DFT results

Within r²SCAN, the fluorine-phosphorus pair (F_i–P_N) in wurtzite gallium nitride (charge +1, atom: Ga with 4 N at 1.89 to 2.42 Å and 1 F at 1.94 Å, 1.9 Å from the defect) is found to have a ground-state Bader charge of Ga of 1.67 e and a Ga Bader charge variation ΔQ with respect to the perfect lattice of 0.06 e.

A Ga atom (bonded to 3 C, and to O of the surface) of intact adsorbed GaEt3 on amorphous InGaZnO4 with 6.9 OH groups/nm² (surface concentration Γ = 0.86 nm⁻²) was studied in r2SCAN on r2SCAN+rVV10 geometries (remark: one small patch, and a learned potential made the glass; the surface is metastable, as it has a lower form), where its Bader charge on Ga in the ground state equals 1.32 e, its Bader atomic charge q(Ga) in the core-hole final state, hole charge counted equals 1.58 e and its Bader electron gain ΔN of the adsorbate in response to core ionization (overestimates the transferred charge) equals 0.13.